DFT results

## MoCl4 on the (110) surface of molybdenum precovered with 10.7 hydrogen atoms per nm², slab area 1.12 × 10⁻¹⁴ cm² per cell
RPBE//rev-vdW-DF2 results
remark: the same calculation in rev-vdW-DF2 missed its lab check on clean surfaces; it may split as it lands; an adsorbed state may be short-lived
adsorption energy relative to that on the clean surface (positive = destabilized): 1.47 eV

## B-Ta2O5, Mg interstitial (Mg_i)
DD-RSH-CAM results
nearest-neighbour Mg–O distance, charge state +2: 1.94 Å
nearest-neighbour Mg–O distance, charge state +1: 1.94 Å

## amorphous In-Ga-Zn oxide (In:Ga:Zn = 4:2:3), O atom (neighbours Ga at 1.87 Å (which has 4 O), In at 2.13 Å (4 O), In at 2.16 Å (5 O); 2.76 Å from the defect) at an O vacancy (charge 0; the missing O was bonded to 1 In, 1 Ga and 2 Zn; nearest metals Ga at 1.7 Å, Zn at 1.9 Å, Zn at 2.0 Å, In at 2.9 Å and Ga at 3.2 Å)
LAK with a full core hole on r2SCAN geometries results
remark: such values missed their lab check; a learned potential made the glass
shift in the O K-edge absorption threshold with respect to the same atom without the defect: -0.23 eV
O K-edge XAS spectral centroid relative to that of the same atom in the absence of the defect: -0.08 eV

## single Cd adatom on a free-standing pristine 1H-MoTe2 monolayer
r2SCAN+rVV10 results
remark: this method missed its lab check
Eb at the lowest-energy site, relative to the free atom (positive = bound): 0.25 eV
saddle-point energy for passing through, measured from the free-atom limit: 2.85 eV
energy change on moving one Cd atom from the bulk to its most stable site: 1.08 eV
energy relative to bulk Cd at the transition state for passing through: 4.18 eV

## MnP-type NiSi (space group Pnma), Co on Ni's site next to a vacancy of Ni, in the lowest form on its migration path
RPBE results
remark: a rival form or path lies close; not checked against measurements
minimum principal component of the elastic dipole tensor (positive = expansive): -8.2 eV
intermediate eigenvalue of the elastic dipole tensor (positive for lattice expansion): -5.9 eV
largest principal value of the elastic dipole tensor (positive for lattice expansion): -4.0 eV

## hydrogen interstitial (H_i) in amorphous InGaZnO4, charge -1, hydroxyl O bonded to Ga at 1.85 and 2.01 Å, next O at 1.5 Å from H
r²SCAN results
remark: a learned potential made the glass; this method's wavenumbers just missed their lab check
O-H stretching mode frequency (harmonic): 2884 cm^-1
d_O-H: 1.006 Å
Bader atomic charge of H: 0.63 e

## clean amorphous Al2O3 surface, reaction Al* + ZrCl4(g) → [1 Zr in Al's place, with 1 Cl adsorbed]* + AlCl3(g) at a top Al atom (originally bonded to 3 O), periodic surface cell, 1.11 nm² in area
ωB97M-V//r2SCAN+rVV10 results
remark: not checked against measurements; one patch of a glass that a learned potential made
reaction energy for the conversion step: -0.16 eV

## clean copper (111) versus OH-terminated amorphous SiO2 (4.1 OH/nm²), initial uptake of dichlorobis(cyclopentadienyl)hafnium after the inhibitor acetylacetone (enol) (100 Pa; a full layer wherever it stays), P_prec = 10 Pa
transition-state theory on optB88-vdW//r2SCAN+rVV10 (no better than guessing on published processes) results
remark: r2SCAN+rVV10 missed its lab check on sticking probabilities; first steps on ideal surfaces, not a film's selectivity; one patch of a glass that a learned potential made; the limits are for a further step that takes 1 s or no time; the reference surface relaxed to a lower form; the slab has a lower form; this approach missed its lab check on selectivity; uptake on Cu(111) may be too low; uptake on SiO2 may be too low
minimum log10 ratio of the uptake rate on Cu(111) to that on SiO2 at 150 °C: -9.2
minimum log10 ratio of the uptake rate on Cu(111) to that on SiO2 at 250 °C: -8.5
minimum log10 ratio of the uptake rate on Cu(111) to that on SiO2 at 350 °C: -7.0
maximum log10 ratio of uptake rates, Cu(111) over SiO2, at 150 °C (upper bound): -0.9
maximum log10 ratio of uptake rates, Cu(111) over SiO2, at 250 °C (upper bound): -0.4
maximum log10 ratio of uptake rates, Cu(111) over SiO2, at 350 °C (upper bound): 0.0

## amorphous oxide with a metal composition of In:Ga:Zn = 1:3:2, O atom (bonded to 2 Ga and 1 Zn; 3.38 Å from the defect) at interstitial H (charge +1; as a hydroxyl; nearest metals Ga at 2.5 Å, Zn at 2.6 Å, Zn at 2.6 Å, Zn at 2.7 Å and Zn at 2.7 Å)
HSE06 on r2SCAN geometries results
remark: such values missed their lab check; a learned potential made the glass
¹⁷O quadrupolar coupling constant C_Q: 5.52 MHz

## scission of surface-bound CNH into surface-bound NH and a carbon adatom on Ru(10-11)
rev-vdW-DF2 results
transition-state C–N bond length for the bond being broken: 1.77 Å
transition-state imaginary-mode wavenumber with immobile slab atoms, sign dropped: 529 cm^-1
net Bader charge on the adsorbate in the activated complex: -1.07 e
ΔE_ZPE‡ for the forward reaction: -0.05 eV

## 4-atom Mo cluster on clean Si(100), p(2×2) asymmetric-dimer reconstruction, not reacted with the substrate
HSE06+D3(BJ)//r2SCAN+rVV10 results
remark: the same calculation in r2SCAN+rVV10 missed its lab check; an atom lies within the surface; a much lower form may have been missed; rests on an intact structure that is metastable against reacting with the surface; the program warned about an electronic state; the flat form isn't level
energy of the heaped or upright form less the flat-lying form: -0.97 eV

## aqueous-phase reaction of F⁻ with GeH(SiH3)(OH)-H (SiGe cluster model) that breaks the Ge-H bond, microsolvated by 3 extra waters, 1 mol/L etchant, associative route, not the most favorable path found
ωB97M-V/SMD//B3LYP-D4 results
remark: this method missed its lab check; rough, as a constrained structure stands in for a saddle; ωB97M-V's barriers for Ge and SiGe are far above those from measured etch rates
activation free energy at 25 °C (largest rise from the reactants or any earlier minimum): 149.2 kJ mol⁻¹